[HSE06 ΔSCF] amorphous Al2O3 on amorphous SiO2, Al atom (bonded to 4 O at 1.68 to 1.82 Å; 2.3 Å from the defect's centre; 1.1 Å into the amorphous Al2O3 from the interface) at an O vacancy with added H (charge +3; 0.6 Å into the amorphous Al2O3 from the interface) in a stack (remark: atoms' shifts narrowly missed their lab check; one small model of the interface; includes a wider rearrangement of the stack; atoms move off their sites; the passivant doesn't stay bonded at the defect; the frozen core made Al's shifts 12% off in test molecules): EB(Al 2p, with defect) − EB(Al 2p, same atom without defect) = 2.09 eV
[PBEsol ΔSCF on r2SCAN geometries] AlN, N self-interstitial neighboring Hf incorporated on the Al sublattice, charge -2, atom: Al with 5 N at 1.94 to 2.02 Å, 1.9 Å from the defect (remark: such values missed their lab check, which had only other elements): ΔEB(Al 2p) relative to the perfect crystal = -1.25 eV
[PBEsol ΔSCF on HSE06 geometries] Al2O3 on GaN(0001), Al atom (bonded to 4 O at 1.74 to 1.80 Å; 2.5 Å from the defect's centre; 1.6 Å into the amorphous Al2O3 from the interface at the N face (000-1) of GaN) at an N vacancy (charge +3; 0.9 Å into the GaN from the interface at the N face (000-1) of GaN) in a stack (remark: atoms' shifts narrowly missed their lab check; one small model of the interface; the glass has partly ordered; the frozen core made Al's shifts 12% off in test molecules): Al 2p core-electron binding energy shift (ΔCEBE), zeroed at the interior average of the amorphous Al₂O₃ film without the defect = 1.41 eV, initial-state term of the Al 2p XPS chemical shift, measured from the mean peak position within the amorphous Al₂O₃ layer of the model without the defect = 1.45 eV, Al 2p CLS, screening part (ref. mean line inside defect-free a-Al₂O₃) = -0.04 eV
[LAK ΔSCF on r2SCAN geometries] monoclinic-phase HfO₂(001) capacitor with Ti₃AlC(001) electrodes, Al atom (bonded to 11 Ti at 2.81 to 2.97 Å; 3.1 Å from the defect's centre; 4.1 Å into the electrode from the electrode's other outer plane) at a Ti vacancy (4.1 Å into the electrode from the electrode's outer plane) in a stack (remark: atoms' shifts narrowly missed their lab check; one small model of the interface; the stack's own moments are left out; the frozen core made Al's shifts 12% off in test molecules): EB(Al 2p, with defect) − EB(Al 2p, same atom without defect) = -0.30 eV
[PBEsol ΔSCF on HSE06 geometries] Al₂O₃-covered Al₀.₂₅Ga₀.₇₅N(0001), Al atom (bonded to 5 O at 1.80 to 2.08 Å; 1.9 Å from the defect's centre; 2.9 Å into the amorphous Al2O3 from the interface at the Ga face (0001) of Al0.25Ga0.75N) at an O vacancy (charge 0; 3.0 Å into the amorphous Al2O3 from the interface at the Ga face (0001) of Al0.25Ga0.75N) in a stack (remark: atoms' shifts narrowly missed their lab check; one small model of the interface; the glass has partly ordered; the frozen core made Al's shifts 12% off in test molecules; includes this model's interface dipole): Al 2p core-level shift relative to the mean binding energy inside defect-free Al₀.₂₅Ga₀.₇₅N = -0.03 eV, Al 2p core-level shift in the initial-state approximation, relative to the average for atoms inside the Al₀.₂₅Ga₀.₇₅N in the absence of the defect = -0.06 eV, Al 2p core-level shift due to final-state screening, measured from the interior average of the Al₀.₂₅Ga₀.₇₅N with the defect absent = 0.03 eV
[HSE06 ΔSCF] Al₂O₃ on the As-terminated (001) face of In₀.₅Ga₀.₅As, Al atom (bonded to 1 F at 1.78 Å and 4 O at 1.79 to 2.04 Å; bonded to the added F; 2.8 Å into the amorphous Al2O3 from the interface) at a regular As-As bond with added F (charge -1; 0.2 Å into the In0.5Ga0.5As from the interface) in a stack (remark: atoms' shifts narrowly missed their lab check; one small model of the interface; the alloy is an ordered stand-in; the passivant doesn't stay bonded at the defect; the frozen core made Al's shifts 12% off in test molecules): Al 2p core-electron binding energy shift (ΔCEBE), zeroed at the interior average of the amorphous Al₂O₃ film without the defect = -0.06 eV
[PBEsol ΔSCF on r2SCAN geometries] cubic Y2O3 (Ia-3), Al on Y's site next to Ge on Y's site, charge -1, on the Y site with 6 O at 2.25 to 2.33 Å and the Y site with 6 O at 2.28 Å, atom: Al with 4 O at 1.80 to 1.89 Å, part of the defect (remark: such values missed their lab check, which had only other elements): Al 2p binding energy minus that of aluminum substituting for yttrium in charge state 0 = -0.59 eV
[r2SCAN ΔSCF on HSE06 geometries] amorphous Al₂O₃ capped with amorphous HfO₂, Al atom (bonded to 5 O at 1.76 to 1.95 Å; 2.2 Å from the defect's centre; 0.9 Å into the amorphous Al2O3 from the interface) at an O vacancy with added H (charge +3; 1.2 Å into the amorphous HfO2 from the interface) in a stack (remark: atoms' shifts narrowly missed their lab check; one small model of the interface; includes a wider rearrangement of the stack; atoms move off their sites; the passivant doesn't stay bonded at the defect; the frozen core made Al's shifts 12% off in test molecules): EB(Al 2p, with defect) − EB(Al 2p, same atom without defect) = 0.89 eV
[r2SCAN ΔSCF on HSE06 geometries] Al2O3 on 4H-SiC(0001), Al atom (bonded to 3 O at 1.83 to 1.84 Å and 1 Al at 2.74 Å; 1.6 Å from the defect's centre; 4.3 Å into the amorphous Al2O3 from the interface at the Si face (0001) of 4H-SiC) at an O vacancy (charge 0; 2.9 Å into the amorphous Al2O3 from the interface at the Si face (0001) of 4H-SiC) in a stack (remark: atoms' shifts narrowly missed their lab check; one small model of the interface; the frozen core made Al's shifts 12% off in test molecules): Al 2p core-electron binding energy shift (ΔCEBE), zeroed at the interior average of the amorphous Al₂O₃ film without the defect = -1.15 eV
[PBEsol ΔSCF on r2SCAN geometries] HfZrO4 (Pc), Al on Zr's site next to Ta on Hf's site, polar orthorhombic phase, Hf and Zr in alternate (001) planes, charge 0, atom: Al with 6 O at 1.90 to 2.10 Å, part of the defect (remark: such values missed their lab check, which had only other elements): Al 2p binding energy minus that of aluminum substituting for hafnium in charge state -1 = 0.06 eV
[HSE06 ΔSCF] amorphous In₃GaZn₂O₈ capped with amorphous Al₂O₃, Al atom (bonded to 4 O at 1.73 to 1.83 Å; 2.4 Å from the defect's centre; 0.8 Å into the amorphous Al2O3 from the interface) at an O vacancy with added H (charge +3; 1.2 Å into the amorphous In3GaZn2O8 from the interface) in a stack (remark: atoms' shifts narrowly missed their lab check; one small model of the interface; includes a wider rearrangement of the stack; atoms move off their sites; the passivant doesn't stay bonded at the defect; the frozen core made Al's shifts 12% off in test molecules): EB(Al 2p, with defect) − EB(Al 2p, same atom without defect) = 2.06 eV
[PBEsol ΔSCF on HSE06 geometries] amorphous InGaZnO₄ capped with amorphous Al₂O₃, Al atom (bonded to 3 O at 1.75 to 1.77 Å and 1 N at 1.88 Å; bonded to the added N; 1.8 Å into the amorphous Al2O3 from the interface) at an O vacancy with 2 N in place of 2 O beside it (charge +3; spin moment 1 μB; 0.5 Å into the amorphous Al2O3 from the interface) in a stack (remark: atoms' shifts narrowly missed their lab check; one small model of the interface; the mean of any spin-split line; includes a wider rearrangement of the stack; an unsure alignment; atoms move off their sites; the frozen core made Al's shifts 12% off in test molecules): EB(Al 2p, with defect) − EB(Al 2p, same atom without defect) = 0.51 eV